Simulation summary

ScHf3C2S2 (P3m1); MACE-MPA-0 (machine-learned potential); formation energy per atom: -1.4 eV per atom
Al8 Co1 Ir2 Ni1 Rh2 (Imm2, #44); optB88-vdW (remark: doubtful: it includes the strain energy of another functional's geometry); formation energy per atom: -0.8 eV per atom
Ca4YSe5 (calcium yttrium selenide) (I4/m, #87); r2SCAN; formation energy per atom: -2.2 eV per atom
ilmenite NiTiO3 (R-3, #148); PBEsol; formation energy per atom: -2.1 eV per atom [measured: formation enthalpy = -1201 kJ/mol (298 K)]
CuAgO2 (I4122); HSE06; formation energy per atom: -0.1 eV per atom
Na3LiWO5 (sodium lithium tungsten oxide) (P-1, #2); HSE06; formation energy per atom: -2.1 eV per atom
Ba1 Ge1 Pd1 Si2 (I4mm, #107); rev-vdW-DF2; formation energy per atom: -0.5 eV per atom
HfNi2Te3 (hafnium nickel telluride) (C2/m, #12); MACE-MPA-0 (machine-learned potential); formation energy per atom: -0.5 eV per atom